## Ga4AlSb4As (I-4m2)
AM05 results
E$_{form}$: -0.14 eV per atom

## cubic YAu$_5$ (#216)
PBEsol results
E$_{form}$: -0.46 eV per atom